DFT results

Calculations on an O atom (bonded to 3 Ga at 1.84 to 1.95 Å) (the lower in coupling of 2 such) in amorphous In-Ga-O with In:Ga = 1:5 (quenched sample no. 7, free of defects) with r²SCAN (remark: such values missed their lab check; a learned potential made the glass) yield a quadrupole coupling C_Q of ¹⁷O of 5.14 MHz and a field-gradient asymmetry η of 0.15.
With LAK on r²SCAN geometries, we obtain for an O atom (bonded to 1 In, 2 Ga and 1 Zn; 3.84 Å from the defect) at an O vacancy (charge +2; the missing O was bonded to 1 Ga and 2 Zn; nearest metals Ga at 2.2 Å, Zn at 2.4 Å, Zn at 2.6 Å, Ga at 3.2 Å and Ga at 3.5 Å) in amorphous multicomponent oxide with In, Ga and Zn cations in a mole ratio of 1:4:1 (remark: such values missed their lab check; a learned potential made the glass; includes a lasting rearrangement of the glass) a quadrupole coupling C_Q of ¹⁷O of 2.97 MHz.
Calculations on an O atom (bonded to 1 Ga and 3 Zn; 3.61 Å from the defect) at an O vacancy (charge 0; the missing O was bonded to 1 Ga and 3 Zn; nearest metals Ga at 1.4 Å, Zn at 1.7 Å, Zn at 2.0 Å, Zn at 2.3 Å and Zn at 3.4 Å) in amorphous Ga-Zn-O with Ga:Zn = 1:5 with HSE06 on r²SCAN geometries (remark: such values missed their lab check; a learned potential made the glass) yield a quadrupole coupling C_Q of ¹⁷O of 1.71 MHz.
With HSE06 on r²SCAN geometries, we obtain for an O atom (bonded to 3 In; to 2 In and 2 Zn without the defect; 2.24 Å from the defect) at interstitial H (charge +1; as a hydroxyl; nearest metals In at 2.5 Å, In at 2.5 Å, In at 2.6 Å, In at 2.7 Å and In at 3.5 Å) in amorphous In-Zn-O with In:Zn = 1:2 (remark: such values missed their lab check; a learned potential made the glass; includes a lasting rearrangement of the glass) a quadrupole coupling C_Q of ¹⁷O of 5.31 MHz.
Calculations on an O atom (bonded to 1 In and 2 Ga; 2.72 Å from the defect) at an O vacancy with one H 2.3 Å away (charge -1; as H on metal; the missing O was bonded to 1 In and 3 Ga; the metals nearest to the vacant site are Ga at 1.6 Å, Ga at 1.7 Å, Ga at 2.3 Å, In at 2.7 Å and Ga at 3.3 Å) in amorphous In-Ga-O with In:Ga = 1:2 with HSE06 on r²SCAN geometries (remark: such values missed their lab check; a learned potential made the glass; metals trap two of the electrons, and in HSE06 such forms are almost never as stable as charge +1; the sign means little, as η is near 1) yield a quadrupole coupling C_Q of ¹⁷O of -4.32 MHz.
Calculations on an O atom (bonded to 3 In; 3.34 Å from the defect) at an O vacancy with one H 3.3 Å away (charge -1; as H on metal; the missing O was bonded to 3 In and 1 Zn; the metals nearest to the vacant site are In at 1.8 Å, In at 1.9 Å, In at 2.0 Å, In at 3.4 Å and In at 3.5 Å) in amorphous In-Zn oxide (In:Zn = 2:1) with HSE06 on r²SCAN geometries (remark: such values missed their lab check; a learned potential made the glass; metals trap two of the electrons, and in HSE06 such forms are almost never as stable as charge +1) yield a quadrupole coupling C_Q of ¹⁷O of 3.63 MHz.
Calculations on an O atom (bonded to 3 Ga at 1.83 to 1.99 Å) in amorphous Ga-Zn oxide (Ga:Zn = 5:1) (defect-free, quenched sample 6) with r²SCAN (remark: such values missed their lab check; a learned potential made the glass) yield a quadrupole coupling C_Q of ¹⁷O of 5.80 MHz and a field-gradient asymmetry η of 0.50.
Calculations on an O atom (bonded to 4 In; 2.88 Å from the defect) at an O vacancy holding two H (charge 0; as two H on metals; the missing O was bonded to 3 In; nearest metals In at 2.0 Å, In at 2.1 Å, In at 2.2 Å, In at 3.3 Å and Zn at 3.3 Å) in amorphous In-Zn-O with In:Zn = 5:1 with HSE06 on r²SCAN geometries (remark: such values missed their lab check; a learned potential made the glass) yield a quadrupole coupling C_Q of ¹⁷O of -3.37 MHz.
Calculations on an O atom (bonded to 2 In, 1 Ga and 1 Zn; 3.89 Å from the defect) at interstitial H (charge +1; as a hydroxyl; nearest metals Zn at 2.5 Å, In at 2.7 Å, Zn at 2.7 Å, In at 2.8 Å and Ga at 3.1 Å) in amorphous In-Ga-Zn oxide (In:Ga:Zn = 2:3:1) with LAK on r²SCAN geometries (remark: such values missed their lab check; a learned potential made the glass; includes a lasting rearrangement of the glass) yield a quadrupole coupling C_Q of ¹⁷O of 3.50 MHz.
Calculations on an O atom (bonded to 1 In and 2 Ga at 1.83 to 2.09 Å) in amorphous In-Ga oxide (In:Ga = 1:1) (defect-free, quenched sample 8) with HSE06 on r²SCAN geometries (remark: such values missed their lab check; a learned potential made the glass) yield a quadrupole coupling C_Q of ¹⁷O of 5.98 MHz.
Calculations on an O atom (bonded to 2 Ga and 1 Zn; 3.01 Å from the defect) (the lower in coupling of 2 such) at an O vacancy holding one H (charge +1; as H on metal; the missing O was bonded to 2 Ga and 1 Zn; nearest metals Ga at 1.7 Å, Zn at 3.0 Å, Ga at 3.0 Å, Ga at 3.2 Å and Ga at 3.5 Å) in amorphous Ga-Zn-O with Ga:Zn = 2:1 with LAK on r²SCAN geometries (remark: such values missed their lab check; a learned potential made the glass; includes a lasting rearrangement of the glass) yield a quadrupole coupling C_Q of ¹⁷O of 4.81 MHz.
Calculations on an O atom (bonded to 3 In and 1 Zn at 1.95 to 2.33 Å) in amorphous multicomponent oxide with In, Ga and Zn cations in a mole ratio of 1:2:1 (quenched sample no. 6, free of defects) with r²SCAN (remark: such values missed their lab check; a learned potential made the glass) yield a quadrupole coupling C_Q of ¹⁷O of 3.05 MHz and a field-gradient asymmetry η of 0.49.
With HSE06 on r²SCAN geometries, we obtain for an O atom (bonded to 2 In and 1 Ga; 3.54 Å from the defect) at an O vacancy holding one H (charge -1; as H on metal; the missing O was bonded to 2 Ga and 1 Zn; nearest metals Ga at 1.4 Å, Zn at 1.9 Å, Ga at 2.3 Å, Ga at 3.0 Å and Zn at 3.4 Å) in InGaZnO₄ in the amorphous phase (remark: such values missed their lab check; a learned potential made the glass; it may ionize in a larger cell; metals trap two of the electrons, and in HSE06 such forms are almost never as stable as charge +1) a quadrupole coupling C_Q of ¹⁷O of 4.71 MHz.
With r²SCAN, we obtain for an O atom (bonded to 4 Zn; 3.02 Å from the defect) at an O vacancy (charge +2; the missing O was bonded to 2 In and 2 Zn; nearest metals Zn at 2.3 Å, Zn at 2.4 Å, In at 2.4 Å, In at 2.7 Å and Zn at 2.9 Å) in amorphous In-Zn-O with In:Zn = 1:5 (remark: such values missed their lab check; a learned potential made the glass) a quadrupole coupling C_Q of ¹⁷O of 5.36 MHz and a field-gradient asymmetry η of 0.25.
Calculations on an O atom (bonded to 2 In, 1 Ga and 1 Zn at 1.82 to 2.19 Å) in amorphous multicomponent oxide with In, Ga and Zn cations in a mole ratio of 5:1:6 (quenched sample no. 7, free of defects) with r²SCAN (remark: such values missed their lab check; a learned potential made the glass; the sign means little, as η is near 1) yield a quadrupole coupling C_Q of ¹⁷O of -2.10 MHz and a field-gradient asymmetry η of 0.91.
Calculations on an O atom (bonded to 2 Ga and 1 Zn; 3.41 Å from the defect) at interstitial H (charge +1; as a hydroxyl; nearest metals Ga at 2.4 Å, Zn at 2.6 Å, Zn at 2.9 Å, Ga at 3.2 Å and Zn at 3.2 Å) in amorphous Ga-Zn-O with Ga:Zn = 1:1 with LAK on r²SCAN geometries (remark: such values missed their lab check; a learned potential made the glass; includes a lasting rearrangement of the glass) yield a quadrupole coupling C_Q of ¹⁷O of 5.03 MHz.
With HSE06 on r²SCAN geometries, we obtain for an O atom (bonded to 2 In and 1 Ga; 2.84 Å from the defect) at interstitial H (charge -1; as a hydroxyl; nearest metals In at 2.5 Å, In at 2.7 Å, In at 2.7 Å, In at 2.7 Å and In at 2.8 Å) in amorphous In-Ga-O with In:Ga = 2:1 (remark: such values missed their lab check; a learned potential made the glass; metals trap two of the electrons, and in HSE06 such forms are almost never as stable as charge +1; includes a lasting rearrangement of the glass) a quadrupole coupling C_Q of ¹⁷O of 5.16 MHz.
With LAK on r²SCAN geometries, we obtain for an O atom (bonded to 3 Ga and 1 Zn; to 3 Ga without the defect; 2.90 Å from the defect) at an O vacancy holding one H (charge +1; as H on metal; the missing O was bonded to 1 Ga and 2 Zn; nearest metals Ga at 1.7 Å, Zn at 2.0 Å, Zn at 2.1 Å, Ga at 3.0 Å and Zn at 3.4 Å) in amorphous Ga-Zn-O with Ga:Zn = 1:2 (remark: such values missed their lab check; a learned potential made the glass) a quadrupole coupling C_Q of ¹⁷O of 2.35 MHz.
Calculations on an O atom (bonded to 3 In; 2.99 Å from the defect) at an O vacancy (charge +2; the missing O was bonded to 4 In; nearest metals In at 2.3 Å, In at 2.4 Å, In at 2.6 Å, In at 2.7 Å and Ga at 3.3 Å) in amorphous multicomponent oxide with In, Ga and Zn cations in a mole ratio of 3:2:1 with r²SCAN (remark: such values missed their lab check; a learned potential made the glass; the structure isn't a minimum in HSE06) yield a quadrupole coupling C_Q of ¹⁷O of 5.14 MHz and a field-gradient asymmetry η of 0.17.
Calculations on an O atom (bonded to 2 In and 1 Ga; 1.79 Å from the defect) at interstitial H (charge -1; as a hydroxyl; nearest metals In at 2.6 Å, In at 2.6 Å, In at 2.7 Å, Ga at 3.1 Å and In at 3.1 Å) in amorphous multicomponent oxide with In, Ga and Zn cations in a mole ratio of 4:1:1 with r²SCAN (remark: such values missed their lab check; a learned potential made the glass; metals trap two of the electrons, and in HSE06 such forms are almost never as stable as charge +1; includes a lasting rearrangement of the glass) yield a quadrupole coupling C_Q of ¹⁷O of -4.28 MHz and a field-gradient asymmetry η of 0.56.